Computed values

cubic perovskite thallium manganese chloride (space group #221) by HSE06 => lattice parameter a 5.052 angstrom; vs expt.: a = 5.02 Å (G0, cubic perovskite, 330 K)